Simulation summary

OH-terminated amorphous SiO<sub>2</sub> (4.1 OH nm⁻²), reaction O-H* + HfCp(NMe2)3 → O-Hf(C5H5)(NMe2)2* + HNMe2 (HfCp(NMe2)3 = (cyclopentadienyl)tris(dimethylamido)hafnium) at a full inhibitor layer of pivalic acid (bound by tBuCOOH + OH* → C5H9O2* + H2O; 2.8 per nm²), 1.45 nm² cell / rev-vdW-DF2//r2SCAN+rVV10 (remark: not checked against measurements; a spectator ligand has slipped on or left its metal; one patch of a glass that a learned potential made; the slab has a lower form) / E<sub>TS</sub> relative to the separated reactants 0.69 eV / E<sub>a</sub> from the adsorbed state 1.52 eV / shift of the transition-state energy by the inhibitor, inhibited less uninhibited surface, each at its best site 2.15 eV / reaction energy to the adsorbed products, relative to the separated reactants 0.56 eV / reaction energy to the fully separated products, referenced to the separated reactants 0.20 eV
a-InGaZnO<sub>4</sub> cooled at a rate of 270 × 10¹² K/s, O atom (bonded to 2 In and 1 Ga; 2.31 Å from the defect) at interstitial H (charge -1; as a hydroxyl; nearest metals Ga at 2.3 Å, Ga at 2.8 Å, In at 3.3 Å, In at 3.3 Å and In at 3.6 Å) / LAK on r2SCAN geometries (remark: such values missed their lab check; a learned potential made the glass; metals trap two of the electrons, and in HSE06 such forms are almost never as stable as charge +1; the sign means little, as η is near 1) / C_Q(¹⁷O) -4.14 MHz